Simulation summary

Crystal	Case	Theory	Remark	Result
Al2O3 on Al0.25Ga0.75N(0001)	O atom (bonded to 3 Al at 1.76 to 2.08 Å; 2.8 Å from the defect's centre; 5.1 Å into the amorphous Al2O3 from the interface at the Ga face (0001) of Al0.25Ga0.75N) at an O vacancy (charge 0; 3.6 Å into the amorphous Al2O3 from the interface at the Ga face (0001) of Al0.25Ga0.75N) in a stack	r2SCAN ΔSCF on HSE06 geometries	atoms' shifts narrowly missed their lab check; one small model of the interface; the glass has partly ordered	EB(O 1s, with defect) − EB(O 1s, same atom without defect) -0.39 eV
Al2O3 on InGa3Zn2O8 (both amorphous)	O atom (bonded to 3 Al at 1.77 to 1.87 Å; 2.4 Å from the defect's centre; 5.3 Å into the amorphous Al2O3 from the other interface) at an O vacancy (charge 0; 5.2 Å into the amorphous Al2O3 from the interface) in a stack	PBEsol ΔSCF on HSE06 geometries	atoms' shifts narrowly missed their lab check; one small model of the interface	core-level shift (CLS) of O 1s from its mean binding energy inside the pristine (defect-free) amorphous Al2O3 -0.06 eV; initial-state part of ΔEB(O 1s) w.r.t. the mean EB of interior sites in amorphous Al2O3 with the defect absent 0.25 eV; final-state contribution to the O 1s core-level shift relative to the mean line inside defect-free amorphous Al2O3 -0.31 eV